ErY₂CuO₆ (space group P1) by HSE06 (remark: 4f levels left out) -> theoretical band gap Eg 2.2 eV
GaVO4 (space group R-3), (0001) surface by band alignment in G0W0 (on r²SCAN's bands) -> G0W0 ionization potential 10.50 eV, G0W0 electron affinity of the most stable surface 5.53 eV
CdBeSe2 (space group I-42d) by QSGW -> QSGW direct band gap 3.68 eV
PrPd₃Be₂ (space group C2/m) by r2SCAN (remark: 4f moments left out) -> magnetic moment 0.0 Bohr magnetons per atom
phosphorus trioxide (space group Cmcm), (110) surface plane by r2SCAN -> VBM depth below vacuum 7.1 eV
NaGdGe38Se8S32 (space group P1) by r2SCAN -> B0 21 GPa
chalcopyrite AuInTe₂ by r²SCAN+rVV10 -> magnetic moment 0.0 Bohr magnetons per atom
Y₁₁CuW₁₂O₄₈ (space group C2/m) by r²SCAN+U -> V/N 13 Å3/atom